Simulation summary

Crystal; Case; Functional; Remark; Result
the reaction Si3H8* → SiH3SiH2* + SiH3* on Ni/Si-terminated NiSi(111) precovered with 1.9 dmap per nm²; 1.54 nm² cell, dmap: 1-dimethylamino-2-propoxide; rev-vdW-DF2; "this method missed its lab check on clean surfaces' barriers; an adsorbed state may be short-lived; it may split as it lands; the layer has a lower arrangement that the search missed; getting through the layer probably has a higher barrier; only an estimate, as no saddle converged"; activation barrier from the adsorbed reactant 0.57 eV
decomposition of adsorbed BHN(C(CH₃)(NCH₃))(CH₃) to adsorbed N,N'-dimethylacetamidinate and adsorbed BH over Ru(101̄1); Me-amd: N,N'-dimethylacetamidinate; r2SCAN+rVV10//rev-vdW-DF2; the same calculation in rev-vdW-DF2 missed its lab check; activation barrier from the adsorbed reactant 1.09 eV
reaction Ni(CH2CHCH2)(Cp)* → Ni(CH2CCH2)(Cp)* + H* on Ni-terminated δ-Ni2Si(100) (axes b < a < c) precovered with 13.4 Si per nm²; slab area 1.05 × 10⁻¹⁴ cm² per cell; r2SCAN+rVV10//rev-vdW-DF2; "the same calculation in rev-vdW-DF2 missed its lab check on clean surfaces' barriers; the surface itself rearranges"; "activation barrier from the adsorbed reactant 2.67 eV; energy of the transition state relative to the gas-phase reactant 0.07 eV"
reaction Mo((CH₃)₃CN)2(N(CH₃)₂)2* → Mo(CH₃C(CH₂)(CH₃)N)((CH₃)₃CN)(N(CH₃)₂)2* + H* on Mo(321) precovered with 7.8 O per nm²; slab area 1.67 × 10⁻¹⁴ cm² per cell; r2SCAN+rVV10//rev-vdW-DF2; "the same calculation in rev-vdW-DF2 missed its lab check on clean surfaces' barriers; the layer rearranges into a higher form than its reference, and a lower one may exist; it may split as it lands"; activation barrier from the adsorbed reactant 0.83 eV
reaction Al(CH3CH(CH2)CH3)2(dmap)* → Al(CH3CH(CH2)CH3)(dmap)* + CH3CH(CH2)CH3* on Al-terminated NiAl(100); dmap: 1-dimethylamino-2-propoxide; rev-vdW-DF2; this method missed its lab check; "activation barrier from the adsorbed reactant 0.41 eV; energy of the transition state relative to the gas-phase reactant -2.20 eV"
splitting of Ru(CO)₂* into Ru(CO)* + CO* on the mixed aluminum/ruthenium-terminated RuAl(110) surface; -; r2SCAN+rVV10//rev-vdW-DF2; "the same calculation in rev-vdW-DF2 missed its lab check; the slab's lower magnetic state isn't used; the top lies below the separated reactants or products"; activation barrier from the adsorbed reactant 0.41 eV
reaction HfCpCl* → HfCl* + (Cp)* on Si-terminated HfSi(210) (axes b < c < a); -; r2SCAN+rVV10//rev-vdW-DF2; "the same calculation in rev-vdW-DF2 missed its lab check; a much lower path may exist"; activation barrier from the adsorbed reactant 2.33 eV
reaction H2* → 2 H* on Si-terminated tetragonal WSi2(112) precovered with 14.5 Si per nm²; slab area 1.24 × 10⁻¹⁴ cm² per cell; RPBE//rev-vdW-DF2; "the surface itself rearranges; the layer rearranges into a lower form than its reference; an adsorbed state may be short-lived; the search may have missed a lower arrangement of the layer"; activation barrier from the adsorbed reactant 0.63 eV